First-principles data

When CoCl2 in I-42d, no. 122 is calculated with GGA-PBE (remark: not the ground state), the bulk modulus is 7 GPa. Experimentally, CoCl2 (R-3m) has a bulk modulus of 22.9 GPa.